(2×1)-reconstructed Si(100) carrying one Cl on every dimer atom, etch step (*Si)2SiCl2 + Cl(g) → (*Si)SiCl3 + *Si• (Cl• breaking the Si-Si back bond; once the site has reacted with 1 Cl2), surface unit cell of 1.18 nm²
functional: transition-state theory on r2SCAN+rVV10
remark: this method missed its lab check on barriers; includes the strain of a crowded layer; semilocal DFT tends to lower or remove radicals' barriers; the path was followed in a higher electronic state; the saddle may be that of another motion
log10 of the rate constant of crossing the barrier in s⁻¹ (from the adsorbed state, 25 °C): 10.0
log10 of the rate constant of crossing the barrier in s⁻¹ (from the adsorbed state, 250 °C): 11.0
log10 of the rate constant of crossing the barrier in s⁻¹ (from the adsorbed state, 600 °C): 11.4

α-cristobalite SiO2(101) with 4.9 single silanols per nm², reaction O-SiH2(NEt2)* → O-SiH2(NHEt)* + CH2=CH2 (alkene elimination; following O-H* + SiH2(NEt2)2 → O-SiH2(NEt2)* + HNEt2; the grafted Si is bonded to one O of the surface), 1.63 nm² cell
functional: transition-state theory on HSE06-D3(BJ)//r2SCAN+rVV10
remark: not checked against measurements
log10 of the rate constant of crossing the barrier in s⁻¹ (100 °C): -15.6
log10 of the rate constant of crossing the barrier in s⁻¹ (200 °C): -9.6
log10 of the rate constant of crossing the barrier in s⁻¹ (300 °C): -5.6
log10 of the rate constant of crossing the barrier in s⁻¹ (400 °C): -2.8

clean Si(001)-(2×1), reaction Si3H8(g) → SiH(SiH3)2* + H* (dissociative adsorption) at neighbouring atoms of two dimers in one row (bare Ge and bare Ge), surface cell area 2.36 nm²
functional: transition-state theory on rev-vdW-DF2//r2SCAN+rVV10
remark: r2SCAN+rVV10 missed its lab check on barriers; a state with two lone dangling bonds may have a lower, spin-polarized form
log10 of the rate constant of crossing the barrier in s⁻¹ (from the adsorbed state, 800 °C): 10.2
log10 of the rate constant of crossing the barrier in s⁻¹ (from the adsorbed state, 1000 °C): 10.5